When the loss of one H atom from adsorbed HCOOH to the Co(0001) surface, leaving COOH* and H* is calculated with harmonic transition-state theory on RPBE//rev-vdW-DF2 (remark: the barrier may be far too high, as the path may not begin at the reactant's lowest pose), the log10 of the rate constant of the forward reaction in s⁻¹ at 200 °C is 5.4, the log10 of the rate constant of the forward reaction in s⁻¹ at 300 °C is 6.5, the log10 of the rate constant of the forward reaction in s⁻¹ at 400 °C is 7.4, the log10 of the site-normalized backward rate constant in s⁻¹ at unit coverages, 300 °C is 5.3 and the log₁₀ of the surface reaction probability per collision from the gas phase at 300 °C is -9.7.